## tetragonal Ga₂NAs (P4̄m2, no. 115), +3% shear strain between [110] and [001]
SCAN0 results
calculated E_g: 1.39 eV

## orthorhombic FeNbTi (Imma, no. 74)
HSE06 results
calculated E_g: 0.00 eV

## Ga2InNSbAs (Cm)
HSEsol+SOC results
calculated E_g: 0.00 eV

## tetragonal SnPt₂Rh (P4/mmm, no. 123), -1.2% uniaxial strain along [110]
HSE06 results
calculated E_g: 0.00 eV